First-principles data

We ran DD-r2SCAN on N<sub>O</sub> in beta-gallium oxide (on the O site with 3 Ga neighbours at a mean 1.91 Å, net spin 1 μB at charge +4 and 0 μB at charge +3) (remark: it has rearranged away from the named sites; the same atoms are lower as another defect; one charge is never the lowest (negative U); the spin is unsure) and found that its ΔQ (+4/+3) is 3.27 amu^½ Å and its max. atomic displacement, +4/+3 is 0.33 Å.
We ran DFT-HSE06 on an O vacancy near the interface of amorphous Al2O3 on amorphous In3GaZn2O8 (4.2 Å into the amorphous Al2O3 from interface 1, at a site bonded to 3 Al) (remark: one site in one model; one charge is only metastable; not converged with the cell's size; a lower structure may be missing; this method missed its lab check; includes rebonding) and found that its ΔQ (+2/0) is 15.2 amu^½ Å.
We ran HISS on As on Si's site next to Se on Si's site in diamond cubic Si (Fd-3m) (net spin 0 μB at charge +1 and 1 μB at charge 0) and found that its ΔQ (+1/0) is 0.72 amu^½ Å and its max. atomic displacement, +1/0 is 0.04 Å.
When H interstitial close to the Si(110)/SiO<sub>2</sub> interface (5.2 Å into the amorphous SiO2 from interface 2, bonded to 1 O at charge +1, bonded to 1 Si at charge -1) is calculated with DFT-HSE06 (remark: one site in one model; one charge is only metastable; its depth differs with its charge; this method missed its lab check; includes rebonding), the ΔQ (+1/-1) is 5.4 amu^½ Å.
We ran HISS on Si<sub>i</sub> in 4H-silicon carbide (net spin 1 μB at charge +3 and 0 μB at charge +2) (remark: one charge is never the lowest (negative U)) and found that its ΔQ (+3/+2) is 0.69 amu^½ Å and its max. atomic displacement, +3/+2 is 0.06 Å.
When N<sub>i</sub> in monoclinic IGZO (P2/m, no. 10) (with its cations ordered, net spin 1 μB at charge +2 and 2 μB at charge +1, in a metastable form at charge +2) is calculated with HISS (remark: one charge is never the lowest (negative U)), the ΔQ (+2/+1) is 5.33 amu^½ Å and the max. atomic displacement, +2/+1 is 0.37 Å.
We ran DFT-HSE06 on V<sub>Hf</sub> in ferroelectric orthorhombic hafnium oxide (net spin 0 μB at charge -2 and 1 μB at charge -3, in a metastable form at charge -3) (remark: one charge is never the lowest (negative U)) and found that its ΔQ (-2/-3) is 5.78 amu^½ Å and its max. atomic displacement, -2/-3 is 1.05 Å.
When V<sub>In</sub> in bixbyite indium oxide (Ia-3, no. 206) (on the In site with 6 O neighbours at a mean 2.19 Å, net spin 3 μB at charge +2 and 2 μB at charge +1) is calculated with DFT-r2SCAN (remark: the same atoms are lower as another defect; the spin is unsure; one charge would lose its carrier to a band), the ΔQ (+2/+1) is 1.97 amu^½ Å and the max. atomic displacement, +2/+1 is 0.08 Å.
We ran DFT-HSE06 on V<sub>Ge</sub> in germanium-I (net spin 0 μB at charge 0 and 1 μB at charge -1) (remark: the spin is unsure) and found that its ΔQ (0/-1) is 2.39 amu^½ Å and its max. atomic displacement, 0/-1 is 0.11 Å.
We ran DFT-r2SCAN on Pb on Si's site in α-quartz SiO2 (P3221) (net spin 1 μB at charge -1 and 0 μB at charge -2) and found that its ΔQ (-1/-2) is 10.74 amu^½ Å and its max. atomic displacement, -1/-2 is 1.06 Å.
We ran DFT-HSE06 on an O vacancy near the interface of SiO2 on Si0.75Ge0.25(110) strained to Si (4.7 Å into the amorphous SiO2 from interface 2, at a site bonded to 2 Si) (remark: one site in one model; one charge is only metastable; this method missed its lab check; includes rebonding) and found that its ΔQ (+2/0) is 19.7 amu^½ Å.
When V<sub>Si</sub> in beta-silicon nitride (net spin 1 μB at charge -1 and 0 μB at charge -2) is calculated with DFT-HSE06, the ΔQ (-1/-2) is 1.48 amu^½ Å and the max. atomic displacement, -1/-2 is 0.26 Å.
We ran DFT-r2SCAN on V<sub>Al</sub> in wurtzite aluminum nitride (net spin 3 μB at charge 0 and 2 μB at charge -1) and found that its ΔQ (0/-1) is 0.91 amu^½ Å and its max. atomic displacement, 0/-1 is 0.06 Å.
We ran DFT-r2SCAN on Cu<sub>Hf</sub> in monoclinic HZO (Pc, no. 7) (net spin 3 μB at charge +2 and 4 μB at charge +1, in a metastable form at charge +2) (remark: the same atoms are lower as another defect; may be a broken-symmetry spin state; one charge is never the lowest (negative U); the spin is unsure; one charge would lose its carrier to a band) and found that its ΔQ (+2/+1) is 1.87 amu^½ Å and its max. atomic displacement, +2/+1 is 0.08 Å.
When Ru<sub>Zr</sub> in monoclinic zirconia (P2<sub>1</sub>/c, no. 14) (net spin 1 μB at charge -3 and 0 μB at charge -4, in a metastable form at charge -4) is calculated with DD-r2SCAN (remark: one charge is never the lowest (negative U); it has rearranged away from the named sites), the ΔQ (-3/-4) is 3.75 amu^½ Å and the max. atomic displacement, -3/-4 is 0.34 Å.
We ran DFT-HSE06 on C<sub>i</sub> in alpha-alumina (R-3c, no. 167) (net spin 0 μB at charge +4 and 1 μB at charge +3, in a metastable form at charge +3) (remark: the same atoms are lower as another defect; an unsure charge correction) and found that its ΔQ (+4/+3) is 2.69 amu^½ Å and its max. atomic displacement, +4/+3 is 0.27 Å.
We ran DFT-HSE06 on Sc<sub>Ga</sub>-V<sub>Ga</sub> in wurtzite gallium nitride (P6<sub>3</sub>mc, no. 186) (net spin 3 μB at charge 0 and 2 μB at charge -1) (remark: the spin is unsure) and found that its ΔQ (0/-1) is 1.88 amu^½ Å and its max. atomic displacement, 0/-1 is 0.13 Å.
We ran DFT-HSE06 on oxygen vacancy (V_O) close to the interface between amorphous HfO<sub>2</sub> and amorphous InGa<sub>3</sub>Zn<sub>2</sub>O<sub>8</sub> (2.0 Å into the amorphous HfO2 from interface 2, at a site bonded to 3 Hf) (remark: one site in one model; one charge is only metastable; not converged with the cell's size; a charge may be bound only by the small cell; a lower structure may be missing; this method missed its lab check; includes rebonding) and found that its ΔQ (+2/0) is 12.7 amu^½ Å.
When a vacancy of Si in Si2N2O (Cmc21) (net spin 1 μB at charge +1 and 0 μB at charge 0) is calculated with DFT-r2SCAN, the ΔQ (+1/0) is 1.82 amu^½ Å and the max. atomic displacement, +1/0 is 0.31 Å.
When H_i near the a-HfO<sub>2</sub>/a-InGaZn<sub>4</sub>O<sub>7</sub> interface (1.1 Å into the amorphous HfO2 from interface 1, bonded to 1 O at charge +1, bonded to 1 Hf + 1 Zn at charge -1) is calculated with DFT-HSE06 (remark: one site in one model; one charge is only metastable; its depth differs with its charge; this method missed its lab check; includes rebonding), the ΔQ (+1/-1) is 11.7 amu^½ Å.
When vanadium (V, which isn't a vacancy) on Ga's site in zinc-blende GaAs (F-43m) (net spin 2 μB at charge 0 and 3 μB at charge -1) is calculated with DD-r2SCAN, the ΔQ (0/-1) is 2.64 amu^½ Å and the max. atomic displacement, 0/-1 is 0.18 Å.
We ran DFT-HSE06 on F<sub>C</sub> in cubic carbon (Fd-3m, no. 227) (net spin 1 μB at charge 0 and 2 μB at charge -1) (remark: may be a broken-symmetry spin state) and found that its ΔQ (0/-1) is 0.41 amu^½ Å and its max. atomic displacement, 0/-1 is 0.06 Å.
We ran DFT-r2SCAN on Ni<sub>Si</sub> in zinc-blende SiGe (an ordered alloy, net spin 2 μB at charge 0 and 1 μB at charge -1) (remark: the same atoms are lower as another defect; the spin is unsure) and found that its ΔQ (0/-1) is 2.72 amu^½ Å and its max. atomic displacement, 0/-1 is 0.17 Å.
We ran DFT-HSE06 on interstitial H near the interface of monoclinic HfO2(001) on amorphous SiO2 (1.5 Å into the amorphous SiO2 from interface 1, bonded to 1 O at charge +1, bonded to 1 Si at charge -1) (remark: one site in one model; this method missed its lab check; includes rebonding) and found that its ΔQ (+1/-1) is 15.3 amu^½ Å.
We ran DFT-HSE06 on oxygen vacancy (V_O) in the vicinity of the Al<sub>2</sub>O<sub>3</sub>/GaN(0001) interface (4.8 Å into the amorphous Al2O3 from interface 1, the Ga face, (0001), of GaN against Al2O3, at a site bonded to 3 Al) (remark: one site in one model; a lower structure may be missing; this method missed its lab check; includes rebonding) and found that its ΔQ (+2/0) is 16.9 amu^½ Å.
When O<sub>P</sub> in cubic indium phosphide (F-43m, no. 216) (net spin 0 μB at charge +1 and 1 μB at charge 0) is calculated with DD-r2SCAN, the ΔQ (+1/0) is 1.35 amu^½ Å and the max. atomic displacement, +1/0 is 0.05 Å.
When oxygen vacancy (V_O) close to the interface between amorphous Al<sub>2</sub>O<sub>3</sub> and amorphous InGa<sub>3</sub>Zn<sub>2</sub>O<sub>8</sub> (1.9 Å into the amorphous Al2O3 from interface 1, at a site bonded to 2 Al + 1 Ga) is calculated with DFT-HSE06 (remark: one site in one model; one charge is only metastable; a nearby site is lower; a lower state of another sort isn't counted; a lower structure may be missing; this method missed its lab check; includes rebonding), the ΔQ (+2/0) is 13.5 amu^½ Å.
We ran DFT-HSE06 on oxygen vacancy (V_O) close to the interface between amorphous HfO<sub>2</sub> and amorphous In<sub>3</sub>GaZn<sub>2</sub>O<sub>8</sub> (6.6 Å into the amorphous In3GaZn2O8 from interface 2, at a site bonded to 1 Ga + 1 In + 1 Zn) (remark: one site in one model; the glass itself may hold the carrier; the defect moves or rebonds away from this site; a nearby site is lower; a lower state of another sort isn't counted; not converged with the cell's size; a lower structure may be missing; this method missed its lab check; includes rebonding) and found that its ΔQ (+2/0) is 21.1 amu^½ Å.
We ran DFT-HSE06 on an N vacancy near the interface of Si3N4 on the polar faces of GaN (5.3 Å into the amorphous Si3N4 from interface 2, the N face, (000-1), of GaN against Si3N4, at a site bonded to 3 Si) (remark: one site in one model; includes a wider rearrangement of the stack; the defect moves or rebonds away from this site; not converged with the cell's size; this method missed its lab check; includes rebonding) and found that its ΔQ (+3/+1) is 11.5 amu^½ Å.
When a vacancy of La in hexagonal La2O3 (P-3m1) (net spin 1 μB at charge -2 and 0 μB at charge -3) is calculated with DFT-r2SCAN (remark: one charge is never the lowest (negative U)), the ΔQ (-2/-3) is 3.54 amu^½ Å and the max. atomic displacement, -2/-3 is 0.25 Å.